Computed values

Compound  Space group  System  Functional  Remark  Result
hexagonal Al3Ir  P6_3/mmc  rearranged defect that began as Cl on Ir's site  r2SCAN  the lattice has imaginary phonons in one or more functionals; a host atom left its site as it relaxed; may depend on the cell's size  relaxation volume (192-site supercell) 10.1 Å³; distance from the defect atom to the nearest Al atom 2.22 Å; distance from the Cl defect atom to the center of the site where it began 1.28 Å
monoclinic hafnium(IV) oxide  -  defect pair of a S substitutional on O and a W substitutional on Hf, charge -1, spin 3/2, on the O site with 3 Hf at a mean 2.08 Å, about C1 symmetry, nucleus: S with 1 W at 2.29 Å and 2 Hf at 2.40 to 2.49 Å, part of the defect, 2.29 Å from the atom with the most spin  r2SCAN on HSE06 geometries  -  quadrupole coupling eQVzz/h of ³³S -4.42 MHz; net spin on the atom (in its Voronoi cell) 0.084 electrons
Ca-doped wurtzite ZnS with Ca on 8.33% of cation sites  -  no applied stress, one SQS realization with cell contents Zn44Ca4S48  LDA  not checked against measurements  static permittivity perpendicular to c (at fixed strain) 8.57; static permittivity along c (at fixed strain) 9.52; optical permittivity perpendicular to c 5.96; optical permittivity along c 6.08
Mn-doped 4H-SiC (P6₃mc, 3.0×10²¹ cm⁻³, 6.25% of C sites substituted)  -  neutral dopants in a periodic supercell, hexagonal site with 4 Si neighbours, lattice fixed at the undoped host's r2SCAN values, site symmetry m, without spin-orbit coupling  LAK on r2SCAN geometries  not checked against measurements; another form is close in energy, and other methods may prefer it  calculated mean energy of the minority-spin Mn d level in the gap (above the valence band edge) 1.17 eV; calculated bottom of the minority-spin Mn d level in the gap (above the valence band edge) -0.20 eV; calculated top of the minority-spin Mn d level in the gap (above the valence band edge) 2.09 eV; filling of the minority-spin Mn d level in the gap 100 %; share on Mn of the minority-spin Mn d level in the gap 63 %
β-Si3N4(0001) with surface group densities of 6.0 nm⁻² for NH2 and 6.0 nm⁻² for NH  -  etch step (*N)2(*NH)Hf(NH2) + HCl(g) → (*N)2(*NH)HfCl + NH3(g) (HCl replacing NH2; Hf in place of the reacting Si atom; the site also has a dative bond to *NH), simulation cell of 1.50 nm²  RPBE//r2SCAN+rVV10  not checked against measurements  reaction energy (from the separated reactants to the separated products) -1.42 eV; reaction energy (from the separated reactants to the adsorbed products, before desorption) -1.50 eV; desorption energy of the gaseous product 0.08 eV
otherwise H-covered Si(001)-2×1 whose top layer is Ge  -  band of the antisymmetric Ge-Si stretch of SiH2 bonded to two Ge (one mode per cell) at the reacting site before the step SiH2* → Si* + H2(g) (bridging the two atoms of one dimer (Ge and Ge)), in-plane cell area of 2.4 nm²  r2SCAN+rVV10  less sure, as it couples to atoms that were held  harmonic wavenumber 329 cm-1; harmonic wavenumber with D in place of H 319 cm-1
amorphous SiO2 of ordinary density, built by bond switching  -  reaction Si-O + H2 → Si-H + H-O of one molecule with one Si-O bond, at the bond with the lowest transition state found  rev-vdW-DF2 on r2SCAN+rVV10 geometries  barely checked against measurements; the glass is a bond-switching model; probably about 0.2 eV too low, to judge by coupled cluster on molecules; the attacked bond doesn't fully break  activation barrier (from the molecule's lowest state beside the bond) 1.93 eV
N2H4* → NH2NH* + H* on Ru(0001) precovered with 5.9 Cl/nm²  -  in-plane cell area 1.02 nm²  RPBE//rev-vdW-DF2  any barrier to entering the layer is left out  energy of the transition state relative to the gas-phase reactant 0.43 eV
the aqueous equilibrium [Pb(HSO4)(H2O)5]⁺ ⇌ [Pb(SO4)(H2O)3] + 2 H2O + H⁺  -  ligand, in any protonation state: sulfate  LC-ωPBE-D3(BJ)/SMD//B3LYP-D4 with no outer waters and a literature proton hydration energy  the same calculation in ωB97M-V/SMD missed its lab check; the method's mean absolute error on like measurements is 4.1 log units  pKa at 25 °C -3.3
low-density amorphous structure of InGaZnO4 at 5.53 grams per cubic centimetre  -  O atom (neighbours Zn at 1.96 Å (which has 4 O), Zn at 1.98 Å (4 O), In at 2.06 Å (5 O)), non-defective cell, melt-quench realization 5, spectrum broadened by 1 eV, photon energies calibrated using the experimental ZnO peak  r2SCAN with a full core hole  not checked against measurements; a learned potential made the glass  peak cross-section of the O K-edge absorption (1st of 2 peaks) 0.78 Mb; peak cross-section of the O K-edge absorption (2nd of 2 peaks) 0.65 Mb
pristine (110) face of NiAl  -  ordered monolayer of the thiol C6HF5S (R-SH → RS* + ½ H2, R = pentafluorophenyl), 2.89 molecules/nm², 1 per cell  rev-vdW-DF2  not checked against measurements  reaction energy per molecule (from the uncoated surface and the gas, negative if favourable) -1.38 eV; reaction energy per area (from the uncoated surface and the gas, negative if favourable) -4.0 eV/nm²; work function of the uncoated surface 4.91 eV
clean (0001) facet of α-phase Al2O3  -  ordered monolayer of the phosphonic acid C6H2F5O3P (R-PO(OH)2 → RPO3H* + H*, R = pentafluorophenyl, H* on a surface anion), 2.04 molecules/nm², 2 per cell  optB88-vdW on rev-vdW-DF2 geometries  this kind of calculation missed its lab check; such changes were mostly too negative; protons moved, so the layer isn't quite the equation's product; includes a rearrangement of the surface  change in work function on coating (the step in the vacuum level, with no band bending) 1.09 eV
first transition state in the aqueous cleavage of the Si-N bond of SiF2-NH in the ring SiF2NH(SiH2NH) (a cluster model of silicon nitride) by HF  -  3 further explicit waters, etchant at 1 mol/L, associative path; at this point: Si-F forms and H transfer  ωB97M-V/SMD//B3LYP-D4  -  Si-N Wiberg bond order (bond to the leaving group) 0.77; intrinsic atomic orbital charge on the central Si 1.92 e; intrinsic atomic orbital charge on the leaving N -1.19 e; Si-F Wiberg bond order (forming bond) 0.16
uncovered (0001) face of cobalt  -  C atom (in CO; bonded to O, and to Co of the surface) of the adsorbed product of the step CCTBA → CO* + C11H10Co2O5* (CCTBA dissociates at its Co-C bond), θ = 1.19 nm⁻²  PBEsol ΔSCF on r2SCAN+rVV10 geometries  not checked against measurements; the product may have lower forms  core-level C 1s binding-energy shift (relative to C bonded to O and Co in gaseous CCTBA, a mean over 6 such atoms, after adding the adsorbate-free surface's work function) -2.37 eV
the first transition state in the aqueous cleavage of the Si-Ge bond of SiH2(GeH3)-GeH3 (a cluster model of SiGe) by HF  -  6 further explicit waters, etchant at 1 mol/L, associative path; at this point: Si-F forms  B3LYP-D4/C-PCM  -  Si-Ge distance (bond to the leaving group) 2.470 Å; magnitude of the imaginary frequency 96 cm-1; Si-F distance (forming bond) 2.102 Å; angle between the forming bond and the bond to the leaving group 176 degrees
pristine m-ZrO2(-111) surface  -  gain peak (mostly the antisymmetric deformation of CH3 bonded to N; the lower in wavenumber of 2 such) in the infrared difference spectrum (after less before, reacting groups only, field normal to the surface, 20 cm-1 line width) of the step SiMe3(NMe2) → SiMe3* + NMe2*, in-plane cell area of 1.3 nm²  r2SCAN+rVV10  not checked against measurements; the product may have lower forms  infrared intensity gained (per cell, as that of one line of the same height) 1.5 km/mol
a 3-atom Sn cluster on monolayer 1T-PtSe2  -  unreacted with the surface  rev-vdW-DF2  the same calculation in r2SCAN+rVV10 missed its lab check  energy of the heaped or upright form less the flat-lying form 0.25 eV
clean Al(111) single-crystal surface  -  ordered monolayer of the alkyne C6H10 (R-C≡CH → RCC* + ½ H2, R = butyl), 3.63 molecules/nm², 1 per cell  BEEF-vdW on rev-vdW-DF2 geometries  this kind of calculation missed its lab check; such changes were mostly too negative; a thicker slab binds a little more weakly  change in work function on coating -1.06 eV
missing O atom near the interface of amorphous HfO2 with amorphous SiO2  -  within non-crystalline HfO2, 2.0 Å from interface no. 1  HISS  one site in one model; a metastable level in HSE06; a nearby site is lower; a lower state of another sort isn't counted; the same calculation in HSE06 missed its lab check  transition level above valence band of amorphous HfO2 (+1/0) 4.38 eV
Si-segregated Cu(111)/wz-AlN(0001) coincidence interface, Al-terminated  -  solute coverage 1 atom per 0.72 nm², 13:9 coincidence cell, 13.9° rotation, AlN strained -2.2% and -2.2%  PBEsol  not checked against measurements; an idealized interface, with no sites tried inside the AlN  segregation energy from a substitutional site in bulk Cu (negative if bound) (most stable site) -0.19 eV
H-decorated O vacancy near the interface of amorphous La2O3 on amorphous SiO2  -  within non-crystalline La2O3, 2.4 Å from interface no. 1  HSE06  one site in one model  net spin moment (charge state -1) 0.00 μB; length of the H atom's shortest bond, to La (charge state -1) 2.518 Å; intrinsic atomic orbital (IAO) charge of the H atom (charge state -1) -0.31 e
cubic Y2O3  Ia-3  Ge on Y's site, on the Y site with 6 O neighbours at a mean 2.28 Å, net spin 1 μB at charge -2 and 0 μB at charge -3  HSE06  the host also self-traps holes; such values missed their lab check  emission width at 0 K (hole capture at charge -3) 0.49 eV
interstitial O near the interface of SiO2 on 4H-SiC(11-20)  -  7.4 Å into the 4H-SiC from interface 2, bonded to 1 C + 2 Si at charge +2, bonded to 4 Si at charge -2  r2SCAN  one site in one model; a metastable level in HSE06; its depth differs with its charge; the same calculation in HSE06 missed its lab check  transition level above valence band of 4H-SiC (-1/-2) 1.18 eV
amorphous Ga-Zn-O with Ga:Zn = 5:1  -  O atom (bonded to 2 Ga and 1 Zn; 3.58 Å from the defect) at interstitial H (charge -1; as a hydroxyl; nearest metals Ga at 2.3 Å, Ga at 2.5 Å, Ga at 2.6 Å, Zn at 2.7 Å and Ga at 2.9 Å)  HSE06 on r2SCAN geometries  such values missed their lab check; a learned potential made the glass; metals trap two of the electrons; the sign means little, as η is near 1  quadrupole coupling C_Q of ¹⁷O 4.48 MHz
dissociation of adsorbed NbCl5 into adsorbed NbCl4 and adsorbed Cl on the Si-terminated (10-12) surface of NbSi2 precovered with 7.8 Cl per nm²  -  in-plane cell area 1.53 nm²  rev-vdW-DF2  the layer has a lower arrangement that the search missed; the saddle has no imaginary mode on a rigid slab; the surface itself rearranges; the layer rearranges into a higher form than its reference, and a lower one may exist  Nb-Cl distance in the transition state (breaking bond) 3.32 Å; net Bader charge on the adsorbate in the transition state -1.10 e; zero-point correction to the forward barrier 0.02 eV
surface reaction AlI3(ads) → AlI2(ads) + I(ads) on Al/Co-terminated CoAl(110) initially covered with CH2CHCH2 at 3.3 per nm²  -  in-plane cell area 0.91 nm²  harmonic transition-state theory on r2SCAN+rVV10//rev-vdW-DF2  the same calculation in rev-vdW-DF2 missed its lab check on clean surfaces' barriers; the barrier may be too high, as the path starts above the reactants' lowest state; the saddle has no imaginary mode on a rigid slab; the slab's lower magnetic state isn't used; may be too fast, as any rise to the separated fragments isn't counted  log10 of the forward rate constant in s⁻¹ (200 °C) -1.6; log10 of the forward rate constant in s⁻¹ (300 °C) 0.7; log10 of the forward rate constant in s⁻¹ (400 °C) 2.4; log10 of the reaction probability per collision from the gas (300 °C, if the layer doesn't block it) 0.0
GaN(10-10), with one OH on each top Ga and one H on each top N  -  recoil ejection of Ga(OH) from the surface, kick along the outward normal to the group Ga(OH) as a whole, which has 3 Ga-N bonds to the surface and whose Ga lies 2.15 Å below the highest atom, 0.99 nm² cell at 0 K  HSE06 on r2SCAN geometries  not checked against measurements  frozen-atom removal energy (to take neutral Ga(OH) far away with every atom frozen) 7.49 eV
uncovered (110) face of tungsten  -  surface W atom (bonded to 10 W, and to C of the adsorbate; level with the adsorbate-free surface's top heavy atom) beside the adsorbed product of the step AlMe2(OiPr) → AlMe(OiPr)* + Me*, θ = 0.88 nm⁻²  r2SCAN+rVV10  the product may have lower forms  shortest bond length W-W 2.67 Å; longest bond length W-W 3.20 Å; bond length W-C (to the adsorbate) 2.27 Å
P6_3mc InN with a substitutional Si_In concentration of 8.9×10²⁰ cm⁻³ (2.78% of In sites)  -  periodic dopants in the neutral charge state, lattice vectors of the r2SCAN-relaxed undoped host, spin-orbit effects omitted  TASK on r2SCAN geometries  not checked against measurements  Fermi level above the conduction band edge (undoped host with as many electrons in jellium) 1.546 eV
amorphous In-Zn-O with In:Zn = 2:1  -  O vacancy with one H 3.1 Å away (charge 0; as H on metal; the missing O was bonded to 3 In and 1 Zn; the metals nearest to the vacant site are In at 1.8 Å, In at 2.2 Å, In at 2.2 Å, In at 3.4 Å and In at 3.5 Å)  HSE06 on r2SCAN geometries  not checked against measurements; a learned potential made the glass; the structure isn't a minimum in HSE06; this form is never the stable one in HSE06  standard deviation of the whole ESR pattern from In, Ga and H hyperfine splittings 175.7 mT; standard deviation of the whole ESR pattern from In, Ga and H hyperfine splittings (without the nucleus that adds most) 108.2 mT; participation ratio of the spin (as a share of a cell of about 170 atoms) 0.065
post-reaction adduct of the vapor-phase protonolysis Ti(CH3CH(CH3)O)4 + HI → Ti(CH3CH(CH3)O)3I + CH3CH(CH3)OH  -  S = 0  PBE0-D3(BJ)//ωB97X-D3(BJ)  not checked against measurements  enthalpy at 298 K relative to the separated reactants -75.4 kJ/mol
zinc-blende GaAs  F-43m  Si on Ga's site next to a vacancy of Ga, charge 0, spin 1, about C1 symmetry, nucleus: As with 3 Ga at 2.43 to 2.46 Å, 3.66 Å from the atom with the most spin  r2SCAN on HSE06 geometries  the ground state is unsure; rough, as it's sensitive to the k-mesh  quadrupole coupling eQVzz/h of ⁷⁵As -37.9 MHz